{"compound": "Co5Ga4Al", "space_group": "P4/mmm", "system": "(110) surface, 8.0 Å film", "method": "HSE06 hybrid DFT", "vacuum work function [eV]": 4.77}
{"compound": "Sc2RuIr", "space_group": "Fm-3m", "system": "(110) surface plane, film 4.5 angstroms in thickness", "method": "HSE06 hybrid DFT", "remark": "doubtful", "vacuum work function [eV]": 4.17}
{"compound": "InSn", "space_group": "I41/amd", "system": "(110) surface plane, film 6.9 angstroms in thickness", "method": "r2SCAN meta-GGA", "vacuum work function [eV]": 4.13}
{"compound": "IrPdZnSn", "space_group": "I-4m2", "system": "(100) surface plane, film 6.2 angstroms in thickness", "method": "GGA-PBEsol", "vacuum work function [eV]": 4.59}
{"compound": "GdCo2B2", "system": "(101) slab, ~10 Å thick, outermost Co replaced by Ir", "method": "HSEsol", "vacuum work function [eV]": 5.27}
{"compound": "BaAu3Si", "space_group": "I4mm", "system": "(100) surface plane, film 4.7 angstroms in thickness", "method": "HSEsol+SOC", "vacuum work function [eV]": 3.41}
{"compound": "Pt4Ni5", "system": "(100) slab, ≈8-Å-thick layer, film plane {110} in the underlying cubic frame, outermost Ni exchanged for Co", "method": "optPBE-vdW", "vacuum work function [eV]": 4.95}
{"compound": "ZrCl", "system": "sheet", "method": "SOGGA", "vacuum work function [eV]": 4.38}
{"compound": "V4W3", "space_group": "I4/mmm", "system": "(001) surface plane, film 10.6 angstroms in thickness", "method": "GGA-PBEsol", "vacuum work function [eV]": 4.33}
{"compound": "BaIn3Bi", "system": "(100) film, about 7 Å thick, with Ga for the outermost In", "method": "PBEsol+D3(BJ)", "vacuum work function [eV]": 3.23}
{"compound": "Ti4RuPd", "space_group": "P4/mmm", "system": "(101) surface plane, film 5.8 angstroms in thickness", "method": "GGA-PBEsol", "vacuum work function [eV]": 3.42}
{"compound": "ScGeSe3", "space_group": "Cmc21", "system": "two-dimensional structure, 1L nanosheet", "method": "HSEsol", "remark": "doubtful", "vacuum work function [eV]": 5.79}
{"compound": "Ti2Ru", "space_group": "Cmcm", "system": "(010) surface plane, film 6.6 angstroms in thickness", "method": "HSE06 hybrid DFT", "vacuum work function [eV]": 4.21}
{"compound": "Ta8Ni", "space_group": "I4/mmm", "system": "(110) surface plane, film 6.7 angstroms in thickness", "method": "optB88-vdW", "vacuum work function [eV]": 4.53}
{"compound": "Ni4Au2Sn7", "space_group": "C2/m", "system": "(100) surface plane, film 19.7 angstroms in thickness", "method": "GGA-PBEsol", "vacuum work function [eV]": 4.53}
{"compound": "TiPt2Zn2", "space_group": "C2/m", "system": "(110) surface, 9.8 Å film", "method": "mBEEF", "vacuum work function [eV]": 5.02}
{"compound": "TaNiSi", "space_group": "R-3m", "system": "(11-20) surface, 7.7 Å film", "method": "HSE06 hybrid DFT", "vacuum work function [eV]": 4.36}
{"compound": "HfZn8", "space_group": "I4/mmm", "system": "(110) surface, 11.7 Å film", "method": "vdW-DF-C09", "vacuum work function [eV]": 3.78}
{"compound": "Y5Bi4S", "space_group": "I4/m", "system": "(110) surface, 20.4 Å film", "method": "r2SCAN meta-GGA", "vacuum work function [eV]": 3.77}
{"compound": "HfAlC2", "space_group": "P4/mmm", "system": "(110) surface plane, film 6.8 angstroms in thickness", "method": "r²SCAN+SOC", "vacuum work function [eV]": 4.42}
{"compound": "Sc4PdIn3", "space_group": "P4/mmm", "system": "(110) surface plane, film 9.3 angstroms in thickness", "method": "HSEsol", "vacuum work function [eV]": 3.81}
{"compound": "Sr2Pd2Bi3", "system": "(100) film, about 11 Å thick (on the ordered crystal's own axes)", "method": "vdW-DF-cx", "remark": "doubtful", "vacuum work function [eV]": 3.22}
{"compound": "Zr2Rh2Au", "space_group": "P4/mbm", "system": "(100) surface, 3.7 Å film", "method": "r2SCAN meta-GGA", "vacuum work function [eV]": 4.00}
{"compound": "GaAl2PAs2", "space_group": "Immm", "system": "(100) surface plane, film 7.2 angstroms in thickness", "method": "vdW-DF-cx", "vacuum work function [eV]": 4.82}
{"compound": "Ta2NbWC3", "space_group": "R3m", "system": "(11-20) surface plane, film 7.7 angstroms in thickness", "method": "r2SCAN meta-GGA", "vacuum work function [eV]": 3.97}
{"compound": "IrSn4", "system": "(100) film, about 13 Å thick, with Ga for the outermost Sn", "method": "GGA-PBEsol", "vacuum work function [eV]": 4.16}
{"compound": "YIrGe", "space_group": "Pnma", "system": "(110) surface, 3.6 Å film", "method": "r2SCAN meta-GGA", "vacuum work function [eV]": 3.59}
{"compound": "Hf3RhCo2", "space_group": "P4/mmm", "system": "(110) surface plane, film 8.9 angstroms in thickness", "method": "HSE06 hybrid DFT", "remark": "doubtful", "vacuum work function [eV]": 4.06}
{"compound": "CaPtAl", "space_group": "P4/nmm", "system": "(100) surface plane, film 4.2 angstroms in thickness", "method": "AM05", "vacuum work function [eV]": 2.00}
{"compound": "Fe3Si4", "space_group": "C2/m", "system": "(010) surface, 9.0 Å film", "method": "r²SCAN+rVV10", "vacuum work function [eV]": 4.68}
{"compound": "Li3YAs2", "system": "(10-10) slab, thickness t ≈ 11 Å (ordered-cell indices), In substitution at the outermost Li sites", "method": "HSEsol", "remark": "doubtful: this k-mesh is coarse for a metal", "vacuum work function [eV]": 4.99}
{"compound": "Ti4AlSiN2", "space_group": "P-6m2", "system": "(11-20) surface plane, film 5.9 angstroms in thickness", "method": "HSE12s", "vacuum work function [eV]": 3.49}